Calculations on Pt5Cu (P-6m2) with SevenNet-0 (machine-learned potential) yield a K0 of 228 GPa.
Calculations on TiAg3 (P4/nmm) with PET-MAD-S 1.6 (machine-learned potential) yield a K0 of 98 GPa.
With PET-OMat-S (machine-learned potential), we obtain for Zn2Pt3 (R-3m) a K0 of 158 GPa.
Calculations on Y4AlS3 (I4/mmm) with DFT-PBEsol yield a K0 of 83 GPa.
Calculations on MgSc2SiN4 (I-42m) with DFT-r2SCAN yield a K0 of 159 GPa.
Calculations on Ti5WCo4 (P4/mmm) with PET-OMat-S (machine-learned potential) yield a K0 of 158 GPa.
With MACE-MPA-0 (machine-learned potential), we obtain for VAu3 (I4/mmm) (remark: not the ground state) a K0 of 137 GPa.
With DFT-PBEsol, we obtain for RhAlCu2 (Pmm2) a K0 of 174 GPa.
Calculations on cubic Heusler Mn3Ga with DFT-r2SCAN (remark: not the ground state) yield a K0 of 115 GPa.
Calculations on MgZnSi (P63/mmc) with PET-OMat-S (machine-learned potential) yield a K0 of 62 GPa.
Calculations on Ni2Co4Al3 (P-3m1) with EAM (force field) yield a K0 of 148 GPa.
Calculations on B5PAs3Sb (R3m) with MACE-MPA-0 (machine-learned potential) yield a K0 of 159 GPa.
Calculations on Fe8GaGe2 (Immm) with PET-OMat-S (machine-learned potential) (remark: doubtful: it relaxed to a cell whose proportions differ from the given one's by over 8%) yield a K0 of 119 GPa.
With SevenNet-0 (machine-learned potential), we obtain for Cu2HgPbS2Se2 (Fmm2) a K0 of 56 GPa.
Calculations on Zn3CuO4 (P-43m) with SevenNet-0 (machine-learned potential) yield a K0 of 135 GPa.
With CHGNet 0.3.0 (machine-learned potential), we obtain for H8Mn3P2O12 (P21/c) (remark: not the ground state) a K0 of 47 GPa.
Calculations on CsRb3P2Cl10 (Pmm2) with DFT-PBEsol yield a K0 of 12 GPa.
Calculations on KMg4As3 (R-3m) with MACE-MPA-0 (machine-learned potential) yield a K0 of 33 GPa.
Calculations on Lu3CP (Cmcm) with DFT-HSE06 yield a K0 of 96 GPa.
Calculations on Mg2BeCd3Se6 (P3m1) with PET-OMat-S (machine-learned potential) yield a K0 of 47 GPa.
Calculations on Ga4NbSe8 (C2/m) with SevenNet-0 (machine-learned potential) yield a K0 of 35 GPa.
Calculations on NaVF3 (Imma) with DFT-PBEsol yield a K0 of 79 GPa.
With MACE-MPA-0+D3(BJ) (machine-learned potential), we obtain for Cs2Rb2TeSe (P21/m) a K0 of 17 GPa.
With PET-OMAD-S (machine-learned potential), we obtain for Ti5NbRu6 (Immm) a K0 of 212 GPa.
With DFT-PBEsol, we obtain for HfBi2Sb (Cmc21) a K0 of 75 GPa.
Calculations on Na2MgH4 (I4/mmm) with AM05 yield a K0 of 30 GPa.
Calculations on Rb2SeI6 (Fm-3m) with PET-MAD-S 1.6 (machine-learned potential) yield a K0 of 11 GPa.
With DFT-r2SCAN, we obtain for V5W2 (R-3m) a K0 of 225 GPa.
Calculations on Ni2Ag2Sn3 (Amm2) with DFT-PBEsol yield a K0 of 90 GPa.
With DFT-PBEsol, we obtain for PdCu2Al (P4/mmm) a K0 of 165 GPa.
Calculations on TaV6 (I4/mmm) with PET-MAD-S 1.6 (machine-learned potential) yield a K0 of 137 GPa.
With PET-OMat-S (machine-learned potential), we obtain for Ca2Ni3As (R-3m) a K0 of 84 GPa.